First-principles data

Compound & Symmetry & Functional & n∞ & ε_inf & Index of refraction at 589 nm & Long-wavelength refractive-index anisotropy & Δn at 589 nm & Abbe number Vd \\
\hline
PrC6N9 & Cmcm, no. 63 & r²SCAN shifted to the HSE06 gap & 1.79 & 3.21 & 1.83 & 0.576 & 0.624 & 30 \\